| Formula | Space group | System | Functional | Remark | Result |
|---|---|---|---|---|---|
| YAu2Ga2 | I4/mmm | substitutional Zn impurity at the Ga site (Zn_{Ga}), on 1 of 10 sublattice sites | DFT (r2SCAN) | - | lattice parameter along the a axis 4.016 Å; unit-cell edge length c 12.20 Å; ⟨dNN⟩ (dopant site, 8-fold coordination) 2.721 Å; ΔV_atom/V_atom -0.210 % |
| SnGe | P6_3/mmc | - | DFT (r2SCAN) | - | lattice parameter along the a axis 4.328 Å; unit-cell edge length c 14.20 Å; calculated density 5.518 g/cm3; ⟨dNN⟩ 2.555 Å; minimum interatomic distance excluding H atoms 2.457 Å |
| La3LuO6 | R-3 | substitutional Se impurity at the O site (Se_{O}) (site 1 of 2), on 1 of 24 sublattice sites | hybrid DFT (HSE06) | - | lattice parameter along the a axis 10.10 Å; unit-cell edge length c 11.86 Å; ⟨dNN⟩ (dopant site, 4-fold coordination) 2.923 Å; ΔV_atom/V_atom 1.388 % |
| YbAu4 | C2/m | substitutional Li impurity at the Au site (Li_{Au}), on 1 of 24 sublattice sites | DFT (r2SCAN) | - | lattice parameter along the a axis 9.418 Å; b lattice parameter 4.283 Å; unit-cell edge length c 6.666 Å; ⟨dNN⟩ (dopant site, 12-fold coordination) 2.970 Å; ΔV_atom/V_atom -0.193 % |
| NdY3S6 | P21/m | - | DFT (PBEsol) | - | lattice parameter along the a axis 10.92 Å; b lattice parameter 3.934 Å; unit-cell edge length c 11.20 Å; calculated density 4.399 g/cm3; ⟨dNN⟩ 2.707 Å; conventional-cell β 108.7 degrees |
| Ti4AuZnC2 | P-6m2 | substitutional Al impurity at the Zn site (Al_{Zn}), on 1 of 4 sublattice sites | DFT (r2SCAN) | - | lattice parameter along the a axis 3.054 Å; unit-cell edge length c 13.66 Å; ⟨dNN⟩ (dopant site, 12-fold coordination) 2.967 Å; ΔV_atom/V_atom 0.290 % |
| Hf4NbC5 | I4/m | - | DFT (r2SCAN) | - | lattice parameter along the a axis 7.278 Å; unit-cell edge length c 4.607 Å |
| BaPt2Ga2 | I4/mmm | - | DFT (r2SCAN) | - | lattice parameter along the a axis 4.418 Å; unit-cell edge length c 10.97 Å |
| Ga2GeO | Fdd2 | - | DFT (r2SCAN) | doubtful: a label or description may not fit the structure that was computed | lattice parameter along the a axis 7.170 Å; b lattice parameter 7.165 Å |
| Mg5Pd4Sn | P4/mmm | - | DFT (r2SCAN) | - | lattice parameter along the a axis 3.126 Å; unit-cell edge length c 17.70 Å |
| NiAl2O4 | I41/amd | Cr substituting for Al, 1 in 8 | DFT (PBEsol) | - | lattice parameter along the a axis 5.723 Å; unit-cell edge length c 8.089 Å; ⟨dNN⟩ (dopant site, 6-fold coordination) 1.982 Å; ΔV_atom/V_atom 0.845 % |
| In7AlAs3Sb5 | P3m1 | - | DFT (r2SCAN) | - | lattice parameter along the a axis 4.471 Å; unit-cell edge length c 29.49 Å |